Simulation summary

Crystal  Space group  System  Method  Remark  Result
orthorhombic Nb2CoSi2  Immm  -  PBEsol  doubtful: it relaxed to a cell whose proportions differ from the given one's by over 8%  elastic Debye temperature 598.7 K
tetragonal TiV  P4/nmm  Zr atom occupying a Ti lattice site, 1 in every 16 substituted  r2SCAN+SOC  -  substitution energy 0.2 eV
trigonal Pt2PdTe6(10-10) surface  P-31m  12.1 Å thick  r2SCAN+SOC  -  density of states within about 0.2 eV of the Fermi level 0.458 states/eV per atom
tetragonal GeSi2(100) surface  I4_1/amd  film thickness: 7.8 Å, termination: H  HSE06  -  electron affinity 3.2 eV
cubic ordered LaIn0.5Ga0.5  Fm-3m  -  PET-OMat-S (machine-learned potential)  -  energy of formation -0.5 eV/atom
rhombohedral Ti3TaNb3C7  R3m  N atom occupying a C lattice site (site 5 of 7), dopant: N, 4.76%  r2SCAN  -  lattice constant a 3.123 Å; lattice constant c 53.47 Å; mean distance from the doped site to its 6 nearest neighbours 2.231 Å; change in volume per atom -0.219 %
trigonal RbLiRuF6(11-20) surface  P312  7.9 Å thick  PBEsol  doubtful: the gap is so narrow that the bands may be crossed or inverted  calculated band gap 0.0 eV
triclinic Y2CuS2Te2O14  P-1  -  PBEsol  -  net moment 0.0 μB/atom